Simulation summary

Compound, Case, Method, Remark, Overall barrier (without zero-point energy) [eV], Zero-point correction to the barrier [eV], Rate prefactor (300 °C) [s⁻¹]
B diffusion into the Si-terminated CoSi2(111) surface, "B areal density 2.0 nm⁻², from the energetically preferred site in the top 2.58 Å to that 2.58–5.16 Å below the surface", rev-vdW-DF2, "not checked against measurements; the thin clean slab is slightly more stable with its upper planes slid; metastable, as a structure with a displaced host atom lies over 1 eV lower", 0.52, -0.05, 1.1e+13